Computed values

Compound, Symmetry, System, Functional, Remark, Result
MnCoNi6, P4/mmm, -, DFT-PBEsol, -, density 9.086 g cm⁻³; mean nearest-neighbour distance 2.448 Å; unit cell dimension a 3.486 Å; lattice parameter c 7.007 Å; mean bond length between the Co site and its 12 nearest neighbours 2.450 Å
NiSnP2O8, C2/m, -, DFT-PBE, -, formation energy from the elements -1.81 eV per atom
Co1 Ni3, "P4/mmm, No. 123", -, EAM (force field), -, V/N 11.1 Å^3/atom
hcp Cu, P63/mmc, -1.2% biaxial strain in the (11-20) plane, ADP (force field), -, strain energy 2.049 meV atom⁻¹; mean in-plane stress (negative in compression) -2.303 GPa
InGa3As2Sb2, P3m1, +0.8% biaxial strain in the (0001) plane, PET-MAD-S 1.6 (machine-learned potential), -, V/N 27.6 Å^3/atom
Co3 Nb2 Ni1, "P63/mmc, No. 194", -, DFT (LDA), -, "near-Fermi-level density of states (DOS, window half-width ≈ 0.4 eV) 1.484 states/eV per atom"
Mg2CuZnO4, P4/mmm, on the lattice of Mg2CdZnO4, DFT (LDA), -, magnetic moment 0.00 μB per atom
ordered Mg0.5Cd0.25Zn0.25S, "I-42m, No. 121", -, PET-MAD-S 1.6 (machine-learned potential), -, wavenumber of the lowest-lying optical phonon at the Brillouin zone centre (negative if imaginary) 81.80 cm⁻¹
B2 Hg4 Mn1 O6, "Pnnm, No. 58", -, PBE+U, -, unit cell dimension a 10.94 Å; length of lattice vector b 11.70 Å; lattice parameter c 3.285 Å
ordered Sn0.5Ge0.5Sb2Se4, "C2/m, No. 12", -, rVV10, -, V/N 27.6 Å^3/atom
Cl4 Pb1 Sn1, -, "2D sheet, uniaxial Δa/a0 = +4%, with a the shortest lattice vector", HSE06@PBE, "doubtful: the step to a band edge, which was taken from another method's bands, may not hold here", ionization energy 7.39 eV
O4 Sn3 Zn1, "P4mm, No. 99", -, vdW-DF-cx, -, average electron effective mass 0.58 m_0